Computed values

When an O atom (of a hydroxyl; neighbours Ga at 1.86 Å (which has 4 O), In at 2.11 Å (6 O); H at 1.023 Å; 1.02 Å from the defect) at interstitial H (charge +1; as a hydroxyl; nearest metals Ga at 2.3 Å, In at 2.6 Å, In at 2.7 Å, In at 2.9 Å and In at 2.9 Å) in amorphous indium gallium zinc oxide with an atomic ratio of In:Ga:Zn = 2:3:1 (1 eV broadening, energy scale calibrated to ZnO's measured peak) is calculated with r2SCAN with a full core hole (remark: such values missed their lab check; a learned potential made the glass), the onset of the O K-edge absorption (where the cross-section reaches 0.25 Mb) is 533.29 eV, the centroid of the O K-edge absorption (over 528 to 548 eV) is 539.76 eV, the peak energy of the O K-edge absorption (1st of 3 peaks) is 534.5 eV, the peak energy of the O K-edge absorption (2nd of 3 peaks) is 537.3 eV and the peak energy of the O K-edge absorption (3rd of 3 peaks) is 540.3 eV.

When a defect pair of a calcium-for-aluminum substitution and a lanthanum-for-aluminum substitution in α-Al$_{2}$O$_{3}$ in R$\bar{3}$c (charge 0, spin 1/2, about C1 symmetry, nucleus: O with 2 Al at 1.87 to 1.92 Å, 1 O at 2.14 Å, 1 La at 2.18 Å and 1 Ca at 2.24 Å, 2.14 Å from the atom with the most spin) is calculated with r2SCAN on HSE06 geometries, the quadrupole coupling eQVzz/h of ¹⁷O is -6.15 MHz and the net spin on the atom (in its Voronoi cell) is 0.384 electrons.

When gaseous CaC18H40N6, the monomer of Ca2(iPr-guan)4 (from the crystal with space group P-1, 2 formula units per primitive cell, hypothetical packing copied from the Sr analogue) is calculated with rev-vdW-DF2, the dipole moment is 0.19 D.

When the reaction Sb(CH3)3(g) → Sb(CH3)2* + CH3* (dissociative adsorption; Sb(CH3)2 goes to the P atom and CH3 to the Ga atom) at the two atoms of one dimer (bare Ga and bare P) on clean GaP(001)-2×4 with mixed dimers (2.36 nm² cell) is calculated with RPBE//r2SCAN+rVV10 (remark: not checked against measurements), the adsorption energy before reaction (negative if bound) is -0.39 eV and the reaction energy (from the separated reactants to the product) is -0.31 eV.

When a defect pair of a germanium-for-aluminum substitution and a silicon-for-aluminum substitution in Al1 N1 (charge -1, spin 1/2, about Cs symmetry, nucleus: Ge with 2 N at 2.03 Å, part of the defect and with the most spin) is calculated with DD-PBE0 on HSE06 geometries (remark: this charge is never the stable one), the quadrupole coupling eQVzz/h of ⁷³Ge is 60.9 MHz and the net spin on the atom (in its Voronoi cell) is 0.440 electrons.

When the etch step (*NH)(*O)SiF2 + HF(g) → (*NH)SiF3 + *OH (HF breaking the Si-O back bond; once the site has reacted with 1 HF) on non-crystalline Si$_{2}$N$_{2}$O with functional groups at areal densities of 1.7 nm⁻² (NH$_{2}$), 3.4 nm⁻² (OH) and 3.4 nm⁻² (NH) (at the Si that starts bonded to F at 1.58, F at 1.60, O at 1.62 and N at 1.68 Å, whose 1.62 Å bond breaks, 1.18 nm² cell) is calculated with r2SCAN+rVV10 (remark: this method missed its lab check on barriers; a higher saddle may lie on the way; its edge-sharing tetrahedra may be unusually reactive; one patch of a glass that a learned potential made; one site of one small amorphous model; the surface is metastable, as it has a lower form), the activation barrier (from the adsorbed state) is 1.93 eV, the transition-state energy (relative to the separated reactants) is 0.90 eV and the reverse barrier is 1.13 eV.

We ran HSE06 hybrid DFT on Sc on Zr's site next to Ti on Zr's site in monoclinic ZrO2 in P21/c (charge 0, spin 1/2, about C1 symmetry) (remark: a lower, rearranged state exists) and found that its net spin on all the O atoms is 1.04 electrons, its net spin on all the Sc atoms is -0.01 electrons, its net spin on all the Ti atoms is 0.00 electrons and its net spin on all the Zr atoms is -0.03 electrons.

When a vacancy of O at the 180° domain wall on (010) in polar orthorhombic (Pca21) HfO2 (with the tetragonal pattern kept and the polar layers in register, charge 0, defect at (0.25, 0.75, 0.25) of the non-polar parent's cell, 3-fold O site, one defect per 53 Å² of wall, wall moving with oxygen staying in its cation tetrahedron) is calculated with LDA on r2SCAN+rVV10 geometries (remark: not checked against measurements; may be far too low, as this method favours a form midway through the step), the barrier for the wall to step through the defect (easier direction) is 0.100 eV, the barrier for the wall to step through the defect (harder direction) is 0.100 eV and the barrier for the same area of wall without the defect is 0.191 eV.

We ran r2SCAN meta-GGA on a Ga atom (bonded to 5 O; 3.30 Å from the defect) at interstitial H (charge -1; as H on metal; nearest metals Zn at 1.7 Å, Ga at 1.7 Å, Ga at 3.2 Å, Ga at 3.3 Å and Ga at 3.4 Å) in amorphous gallium zinc oxide with an atomic Ga:Zn ratio of 2:1 (remark: not checked against measurements; a learned potential made the glass; usually not the lowest form at this charge; includes a lasting rearrangement of the glass; without the cell's charged background, about 0.2 eV higher per unit of positive charge; with the core hole its sign may differ) and found that its initial-state Ga 1s binding-energy shift (relative to its element's mean in the defect-free film) is -0.09 eV and its initial-state Ga 1s binding-energy shift (relative to the same atom without the defect) is -0.13 eV.

When N on O's site with added H near the interface of amorphous Al2O3 on β-Ga2O3(-201) (1.1 Å into the β-Ga2O3 from interface 1) is calculated with HSE06 hybrid DFT (remark: one site in one model; a metastable level; the passivant doesn't stay bonded at the defect; includes a wider rearrangement of the stack; its depth differs with its charge; this method missed its lab check), the transition level above valence band of β-Ga2O3 (+2/+1) is 2.19 eV.

We ran HSE06 hybrid DFT on W on Al's site in Ga7AlAs8 in F-43m (an ordered alloy) and found that its highest stable charge is 1 e.

We ran optB88-vdW//rev-vdW-DF2 on the reaction 3 HfSi(s) + SiH3CH3(g) → 2 HfSi2(s) + HfC(s) + 3 H2(g) (remark: not checked against measurements) and found that its electronic reaction energy is 0.00 eV, its reaction free energy with each gas at 1 bar (200 °C) is -1.30 eV, its reaction free energy with each gas at 1 bar (300 °C) is -1.49 eV and its reaction free energy with each gas at 1 bar (400 °C) is -1.70 eV.

We ran r2SCAN + T-matrix and Boltzmann transport on a fluorine-for-tellurium substitution in Te1 Zn1 (charge +1, F relaxed off the site, no free-carrier scattering, 1e20 defects/cm³) (remark: this method missed its lab check on dopants that give free carriers; the defect's scattering is probably a little low) and found that its mean phonon-defect scattering rate from the force-constant change alone (0.5 THz) is 0.96 ns⁻¹, its mean phonon-defect scattering rate from the force-constant change alone (1 THz) is 80 ns⁻¹, its mean phonon-defect scattering rate from the force-constant change alone (1.5 THz) is 70 ns⁻¹ and its mean phonon-defect scattering rate from the force-constant change alone (2 THz) is 71 ns⁻¹.

When [Au(C$_{5}$H$_{7}$O$_{2}$)(H$_{2}$O)$_{3}$]²⁺(aq) ⇌ [Au(C$_{5}$H$_{7}$O$_{2}$)(OH)(H$_{2}$O)$_{2}$]⁺(aq) + H⁺(aq) (ligand, in any protonation state: acetylacetonate) is calculated with DLPNO-CCSD(T)/CBS//B3LYP-D4 plus ωB97M-V/SMD solvation with no outer waters and a literature proton hydration energy (remark: the same calculation in ωB97M-V/SMD missed its lab check; the method's mean absolute error on like measurements is 4.4 log units; a structure keeps a stray imaginary mode), the pKa at 25 °C is -9.9.

We ran RPBE//rev-vdW-DF2 on SiH$_{2}$I$_{2}$* dissociation to SiHI$_{2}$* and H* on the Co/Si-terminated CoSi(100) surface at a preadsorbed Co coverage of 20.5 nm⁻² (1.17 nm² cell) (remark: an adsorbed state may be short-lived; it may split as it lands; the saddle is mainly another motion than the bond's breaking; further bonds break past the saddle) and found that its activation barrier from the adsorbed reactant is 0.18 eV.

We ran r2SCAN+rVV10 on a lone O adatom on bare wurtzite ZnO(10$\bar{1}$0) (remark: this method missed its lab check on barriers; the search for paths was incomplete; assumes that the spin changes freely along the path) and found that its hopping diffusion barrier in the easiest direction is 0.693 eV and its hopping diffusion barrier in the second easiest direction is 0.705 eV.

When Mo-for-Ni substitution at the NiAl(110)‖bcc-Ta(110) coincidence interface (substituting on the most open Ni site, one solute atom per 0.70 nm², matched at 2:3 surface cells, rotated by 0°, Ta strained by 0.1% and 0.1%) is calculated with r2SCAN meta-GGA (remark: not checked against measurements; an idealized interface, with no sites tried inside the Ta), the segregation energy from a substitutional site in bulk NiAl (negative if bound) is -0.67 eV.

We ran r2SCAN+rVV10//rev-vdW-DF2 on the reaction W(CH3)* → W* + CH3* on Si-terminated tetragonal WSi2(112) precovered with 4.8 CH per nm² (1.24 nm² cell) (remark: this method puts whole depositions too far uphill; the surface itself rearranges; the layer rearranges into a higher form than its reference, and a lower one may exist) and found that its reaction energy (each species adsorbed separately) is -0.27 eV.

When an ordered monolayer of the alcohol C12H26O (R-OH → RO* + H*, R = dodecyl, H* on a surface anion) on bare rutile GeO2(110) (4.2 molecules per nm², 3 per cell) is calculated with rev-vdW-DF2 (remark: sensitive to the slab's thickness; protons moved, so the layer isn't quite the equation's product), the number of gauche bonds in the tails is 0 per cell, the mean number of bonds to the surface is 1 per molecule and the mean bond length from the molecule's O to the surface's Ge is 1.97 Å.

We ran RPBE on interstitial B hopping along the Σ3 (111)[1$\bar{1}$0] symmetric tilt grain boundary in NiAl with the CsCl structure (remark: not checked against measurements) and found that its segregation energy from the same defect in bulk NiAl (negative if bound) is -1.17 eV.

When an Al atom (in C4H10AlO; bonded to O and C, and to 2 W of the surface) of the adsorbed product of the step AlMe2(OiPr) → AlMe(OiPr)* + Me* on clean (110) surface of tungsten (coverage 0.88 per nm²) is calculated with r2SCAN ΔSCF on r2SCAN+rVV10 geometries (remark: its lab check passed, but had no case like this; its calibration, in a metal, may not carry over; the product may have lower forms), the core-level Al 2p3/2 binding energy (from the Fermi level, calibrated to one measured line) is 72.67 eV.

We ran r2SCAN+rVV10 on HBr adsorbate on a GaAs(100)-(2×2) slab ending in As dimers that each hold one H atom (coverage 0.78 per nm², intact) (remark: not checked against measurements) and found that its adsorption energy (negative if bound) is -0.37 eV.

When the removal of one surface atom as Ir(g) on S-covered Ir(100) at a coverage of 6.8 S atoms/nm², starting from the clean surface (1.18 nm² cell) is calculated with r2SCAN+rVV10 (remark: not checked against measurements; an upper bound), the removal energy (at the easiest site found, with any ligands taken from the surface) is 8.36 eV.

When Co on C's site in C in Fd-3m (charge -2, spin 3/2, about Td symmetry, nucleus: C with 4 C at 1.54 Å, 3.56 Å from the atom with the most spin, mean of 6 alike) is calculated with HSE06 hybrid DFT, the isotropic ¹³C hyperfine coupling a is -0.35 MHz, the axial ¹³C hyperfine coupling b (A∥ = a + 2b) is 0.38 MHz, the net spin on the atom (in its Voronoi cell) is -0.001 electrons and the net p spin on the atom (in its PAW sphere) is -0.001 electrons.

We ran r2SCAN+rVV10 on the reaction NH3(g) → N(surface) + 3/2 H2(g) on N-covered Mo(211) at a coverage of 8.3 N atoms/nm², starting from the clean surface (0.97 nm² cell) (remark: this method missed its lab check; a rebuilt layer, which a real surface needn't reach; r2SCAN+rVV10's magnetism here may be an artefact) and found that its mean reaction energy (from zero up to this coverage) is -0.71 eV.

When a Ga dangling bond with three N back-bonds and added OH near the SiO$_{2}$ interface on the polar faces of Al$_{0.25}$Ga$_{0.75}$N (0.6 Å into the Al0.25Ga0.75N from interface 1, the metal face, (0001), of Al0.25Ga0.75N against SiO2) is calculated with r2SCAN meta-GGA (remark: one site in one model; one charge is only metastable; a lower structure may be missing; the passivant also bonds to other atoms; the same calculation in HSE06 missed its lab check), the transition level above valence band of Al0.25Ga0.75N (+2/+1) is -0.47 eV, the transition level above valence band of Al0.25Ga0.75N (+2/0) is -0.54 eV and the transition level above valence band of Al0.25Ga0.75N (+1/0) is -0.61 eV.

We ran transition-state theory with Eckart tunneling on ωB97M-V//ωB97X-D3(BJ) on the ligand-exchange pathway from W(CH$_{3}$)$_{6}$ + Si$_{2}$H$_{6}$ to WH(CH$_{3}$)$_{5}$ + CH$_{3}$SiH$_{2}$SiH$_{3}$ in the gas phase (remark: not checked against measurements) and found that its log10 of the reaction probability per collision (100 °C, high-pressure limit) is -15.2, its log10 of the reaction probability per collision (200 °C, high-pressure limit) is -13.4, its log10 of the reaction probability per collision (300 °C, high-pressure limit) is -12.3 and its log10 of the reaction probability per collision (400 °C, high-pressure limit) is -11.4.

We ran r2SCAN meta-GGA on a defect pair of a zinc-for-indium substitution and an indium-site vacancy in bixbyite In$_{2}$O$_{3}$ in Ia$\bar{3}$ (on the In site with 6 O neighbours at a mean 2.18 Å and the In site with 6 O neighbours at a mean 2.19 Å, net spin 3 μB at charge +1 and 2 μB at charge 0) (remark: the same atoms are lower as another defect; the spin is unsure; such energies were too low in their lab check) and found that its vertical emission energy if radiative (electron capture at charge +1) is 0.98 eV.

When the reaction RhCp(CO)2* + O* → Rh(cyclo[CCHCHCHCH])(CO)2* + OH* on Rh(100) is calculated with rev-vdW-DF2 (remark: this method puts whole depositions too far uphill; an adsorbate's ring lies on the surface, and has nearly left its metal), the reaction energy (each species adsorbed separately) is -0.61 eV.

When the second reaction intermediate (IM2) in the aqueous-phase Ga–P scission of the GaP model cluster Ga(OH)$_{2}$(H$_{2}$O)-PH$_{2}$ by H$_{3}$PO$_{4}$ (6 further explicit waters, etchant at 1 mol/L, a path on which the metal first binds the new group; at this point: with the bond whole and a new group other than water on the metal) is calculated with B3LYP-D4/C-PCM, the Ga-P distance (bond to the leaving group) is 2.591 Å.

When a C atom (bonded to 3 H and C; one of 3 alike) of intact adsorbed (3-aminopropyl)triethoxysilane on F/a-SiO$_{2}$ at 4.1 F atoms nm⁻² (coverage 0.69 per nm²) is calculated with r2SCAN ΔSCF on r2SCAN+rVV10 geometries (remark: not checked against measurements; one small patch, and a learned potential made the glass; the surface is metastable, as it has a lower form), the core-level C 1s binding-energy shift (relative to C bonded to 3 H and C in gaseous APTES) is 0.63 eV, the initial-state part of the C 1s shift (relative to C bonded to 3 H and C in gaseous APTES) is 1.05 eV and the final-state (screening) part of the C 1s shift (relative to C bonded to 3 H and C in gaseous APTES) is -0.42 eV.

When a defect pair of a cadmium-for-gallium substitution and an iron-for-gallium substitution in Ga1 N1 (charge -1, spin 5/2, about Cs symmetry, nucleus: Ga with 4 N at 1.94 to 1.95 Å, 3.19 Å from the atom with the most spin, mean of 2 alike) is calculated with r2SCAN on HSE06 geometries, the quadrupole coupling eQVzz/h of ⁶⁹Ga is -2.29 MHz and the net spin on the atom (in its Voronoi cell) is 0.010 electrons.